DFT results

According to r²SCAN+rVV10, one N atom on free-standing monolayer h-BN with a four-atom hole (one N and its three neighbours) (where it lands) (remark: bonds of the sheet break open) has a calculated gap between the filled and empty levels at Γ (in a periodic sheet of 68 atoms) of 0.43 eV.